Calculations on the gas-phase dissociation BaF → Ba + F with PBE0-D3(BJ)//ωB97X-D3(BJ) (remark: not checked against measurements) yield a BDE(0 K) of 6.00 eV. Calculations on the bond scission of adsorbed Al(CH3)3 that gives Al(CH3)2* and CH3* on the Al-terminated (100) surface of RuAl with harmonic transition-state theory on optB88-vdW//rev-vdW-DF2 (remark: the same calculation in rev-vdW-DF2 missed its lab check on barriers) yield a log10 k_f(200 °C) in s⁻¹ of 4.1, a log10 k_f(300 °C) in s⁻¹ of 5.8, a log10 k_f(400 °C) in s⁻¹ of 6.9, a log₁₀(k_−1/s⁻¹), reverse step, per site with θ = 1 for each reacting adsorbate, T = 300 °C of 7.4 and a log10 of the reaction probability per incident gas molecule at 300 °C of -0.8. Calculations on a C atom (in C8H8O2Ru; bonded to O and Ru, and to Cu of the surface; one of 2 alike) of reacted tricarbonyl(1,3-cyclohexadiene)ruthenium (split into C8H8O2Ru (on Cu) and CO (on Cu)) on pristine Cu(111) (coverage = 1.14/nm2) with r2SCAN ΔSCF on r2SCAN+rVV10 geometries (remark: not checked against measurements; other products may be lower) yield a core-level C 1s binding-energy shift (relative to C bonded to O and Ru in gaseous Ru(chd)(CO)3, after adding the adsorbate-free surface's work function) of -2.10 eV, an initial-state part of the C 1s shift (relative to C bonded to O and Ru in gaseous Ru(chd)(CO)3, after adding the adsorbate-free surface's work function) of 0.57 eV and a final-state (screening) part of the C 1s shift (relative to C bonded to O and Ru in gaseous Ru(chd)(CO)3, after adding the adsorbate-free surface's work function) of -2.67 eV. Calculations on atomic N adsorbed on Mo(110) precovered with 12.5 NH per nm² (1.12 nm² cell) with RPBE//rev-vdW-DF2 (remark: the same calculation in rev-vdW-DF2 missed its lab check on clean surfaces) yield a reaction energy of formation from gaseous NH3 and gaseous H2 of 0.25 eV and a weakening of adsorption relative to the clean surface (positive if weaker) of 0.83 eV.